{"formula": "KTaO3", "sg": "R-3", "case": "(11-20)-oriented surface, 5.4 Å thick", "xc": "DFT-r2SCAN", "surface energy [J/m2]": 0.55}
{"formula": "BaCu2P4", "sg": "Fddd", "case": "As-for-P substitution (As_P), 1 in every 24 substituted", "xc": "DFT-r2SCAN", "unit-cell parameter a [Å]": 5.452, "b [Å]": 10.22, "c lattice constant [Å]": 19.00, "average distance from the impurity site to the 4 nearest atoms [Å]": 2.411, "volume change per atom [%]": 0.736}
{"formula": "Ga2Al5PAs6", "sg": "Cm", "case": "neutral Ga-on-Al antisite (site 5 of 5), 28-atom cell", "xc": "OFR2", "theoretical widest band gap in the vicinity of the Fermi level [eV]": 1.516, "theoretical HOMO-LUMO energy gap ΔE_HL [eV]": 1.516}
{"formula": "La5Zn3", "sg": "P4/mmm", "xc": "DFT-PBEsol", "DOS within ~0.4 eV of E_F [states/eV per atom]": 1.040}
{"formula": "ordered AlSb0.75P0.25", "sg": "P-43m", "case": "neutral Al interstitial (Al_i), cell size N_atoms = 32", "xc": "DFT (LDA)", "remark": "doubtful", "net spin magnetic moment per cell [μ_B]": 0.046, "largest atomic spin magnetic moment [μ_B]": 0.001}
{"formula": "NbCuSn", "sg": "Pnma", "xc": "optB88-vdW", "remark": "doubtful: it includes the strain energy of another functional's geometry", "ΔH_f [eV atom⁻¹]": 0.08}
{"formula": "Ti2FeIr2PdGa2", "sg": "P-4m2", "xc": "DFT-r2SCAN", "theoretical bandgap energy [eV]": 0.00}
{"formula": "Sc2Rh4Pt2B", "sg": "I4/mmm", "case": "(101) surface, 4.6 Å film", "xc": "DFT-PBEsol", "DOS within ~0.2 eV of E_F [states/eV per atom]": 1.080}